DFT results

Crystal, Space group, System, Functional, Calculated band gap [eV], experimental value
c-BP, -, "biaxial ε_∥ = -1.2%, (111) plane", GW (G0W0 from PBE), 1.90, "unstrained BP (zinc blende, F-43m): band gap = 2.0 eV"
TlAsSe₂, R3m, constrained to the TlAsTe₂ lattice, LC-ωPBE+SOC, 4.67, -